Calculated properties

CaCu2Zn2B [P4/mmm, no. 123] / r2SCAN meta-GGA / density of electronic states g(E) within roughly 0.2 eV on either side of the Fermi level 0.241 states/eV per atom / direction-averaged ω_p 4.740 eV / Drude ħω_p (ab-plane component) 5.326 eV / Drude plasma energy ħω_p along the c axis 3.265 eV / mean ρ_0 × λ over crystal directions 16.41 10⁻¹⁶ Ω m² / basal-plane resistivity scaling figure of merit (ρ_0λ) 13.05 10⁻¹⁶ Ω m²
Sn3SSe2Te3 [P3m1, no. 156], in the Pt3SSe2Te3 lattice / HSE06 hybrid DFT (remark: doubtful) / density of electronic states g(E) within roughly 0.2 eV on either side of the Fermi level 0.314 states/eV per atom
BaMg2Cu2 [I4/mmm, no. 139], +1.5% strain along [001], no Poisson relaxation / SG4 / density of electronic states g(E) within roughly 0.2 eV on either side of the Fermi level 0.576 states/eV per atom / E(ε) − E(0) 0.823 meV/atom / uniaxial tensile stress (negative in compression) 0.900 GPa
Au2ZnSnTe4 [I-42m, no. 121], in the Ag2ZnSnTe4 lattice / HSE06 hybrid DFT / density of electronic states g(E) within roughly 0.2 eV on either side of the Fermi level 0.035 states/eV per atom
1T-CrSe2 / DFT (PBEsol) / density of electronic states g(E) within roughly 0.2 eV on either side of the Fermi level 0.578 states/eV per atom / Fermi-surface average of v_F 3.829 10⁵ m/s / spin polarisation of the electronic states near the Fermi level 66.51 % / highest spin moment of any atom 2.851 Bohr magnetons
Mo4InC2As [P-6m2], on the lattice of V4InC2As / DFT (PBEsol) / density of electronic states g(E) within roughly 0.2 eV on either side of the Fermi level 0.535 states/eV per atom
Eu2PdCuP2 [P-6m2] / HISS / density of electronic states g(E) within roughly 0.2 eV on either side of the Fermi level 0.188 states/eV per atom / spin polarisation of the electronic states near the Fermi level 30.56 % / highest spin moment of any atom 6.949 Bohr magnetons
Ta2HfVN4 [P4mm, no. 99], in the Ta2NbVN4 lattice / DFT (PBEsol) / density of electronic states g(E) within roughly 0.2 eV on either side of the Fermi level 0.528 states/eV per atom
RhSn2 [Fm-3m], -1% biaxial strain in the (001) plane / r²SCAN+rVV10 / density of electronic states g(E) within roughly 0.2 eV on either side of the Fermi level 0.354 states/eV per atom / Fermi-surface average of v_F 8.987 10⁵ m/s / E(ε) − E(0) 2.070 meV/atom / average in-plane normal stress (+ tensile, − compressive) -1.573 GPa
Ta3As [Pm-3n, no. 223] / BEEF-vdW / density of electronic states g(E) within roughly 0.2 eV on either side of the Fermi level 0.473 states/eV per atom / Voigt–Reuss–Hill shear modulus 87.99 GPa / Hill-averaged Young's modulus 228.7 GPa / elastic modulus C11 348.6 GPa / elastic modulus C12 111.2 GPa / elastic modulus C44 71.89 GPa
Cr3Si-type V3Ge, +2.4% uniaxial strain parallel to [110] / WC / density of electronic states g(E) within roughly 0.2 eV on either side of the Fermi level 1.495 states/eV per atom
Y2RhNi [P4/mmm, no. 123] / MS-PBEl (remark: doubtful) / density of electronic states g(E) within roughly 0.2 eV on either side of the Fermi level 0.539 states/eV per atom
Sr2CuZn [R3m] / r2SCAN meta-GGA / density of electronic states g(E) within roughly 0.2 eV on either side of the Fermi level 0.670 states/eV per atom / Fermi-surface average of v_F 5.121 10⁵ m/s / direction-averaged ω_p 4.409 eV / Drude ħω_p (ab-plane component) 4.540 eV / Drude plasma energy ħω_p along the c axis 4.136 eV / mean ρ_0 × λ over crystal directions 16.02 10⁻¹⁶ Ω m²
Ta2WMoC4 [Amm2] / r2SCAN meta-GGA / density of electronic states g(E) within roughly 0.2 eV on either side of the Fermi level 0.601 states/eV per atom
SrCuSi3 [I4mm, no. 107] / r2SCAN meta-GGA / density of electronic states g(E) within roughly 0.2 eV on either side of the Fermi level 0.181 states/eV per atom / direction-averaged ω_p 5.354 eV / Drude ħω_p (ab-plane component) 6.350 eV / Drude plasma energy ħω_p along the c axis 2.311 eV / mean ρ_0 × λ over crystal directions 19.52 10⁻¹⁶ Ω m² / basal-plane resistivity scaling figure of merit (ρ_0λ) 14.43 10⁻¹⁶ Ω m²
Ru3Ir2Ag [P3m1, no. 156] / optB88-vdW / density of electronic states g(E) within roughly 0.2 eV on either side of the Fermi level 1.038 states/eV per atom
CoPd2Si6 [P-3m1, no. 164], in the CoNi2Si6 lattice / HSE06 hybrid DFT / density of electronic states g(E) within roughly 0.2 eV on either side of the Fermi level 0.119 states/eV per atom
La2AuSi3 [P-6m2, no. 187] / optB88-vdW / density of electronic states g(E) within roughly 0.2 eV on either side of the Fermi level 0.614 states/eV per atom
PbCdSn2Sb4 [I-4], +0.8% biaxial strain in the (001) plane / DFT (PBEsol) / density of electronic states g(E) within roughly 0.2 eV on either side of the Fermi level 0.424 states/eV per atom / E(ε) − E(0) 0.380 meV/atom / average in-plane normal stress (+ tensile, − compressive) 0.206 GPa
Pd2InTi [P4/mmm, no. 123] / HSE06 hybrid DFT / density of electronic states g(E) within roughly 0.2 eV on either side of the Fermi level 0.310 states/eV per atom / Fermi-surface average of v_F 5.451 10⁵ m/s
NiAs-type TiS, shear strain of +3% between the [11-20] and [1-100] directions / DFT-LDA / density of electronic states g(E) within roughly 0.2 eV on either side of the Fermi level 0.534 states/eV per atom / Fermi-surface average of v_F 2.785 10⁵ m/s / E(ε) − E(0) 2.493 meV/atom / τ 2.111 GPa
RhPt2Zn [Cmmm, no. 65], ε_biax = -4.5% in the (001) plane, all other strains zero / DFT-LDA / density of electronic states g(E) within roughly 0.2 eV on either side of the Fermi level 0.681 states/eV per atom / Fermi-surface average of v_F 5.459 10⁵ m/s / E(ε) − E(0) 126.1 meV/atom / average in-plane normal stress (+ tensile, − compressive) -36.42 GPa
WTaGe2Si2 [Cm, no. 8] / WC / density of electronic states g(E) within roughly 0.2 eV on either side of the Fermi level 0.247 states/eV per atom
ordered Ba0.5Sr0.5 [Pm-3m, no. 221] / HSE06 hybrid DFT / density of electronic states g(E) within roughly 0.2 eV on either side of the Fermi level 1.319 states/eV per atom / Fermi-surface average of v_F 2.701 10⁵ m/s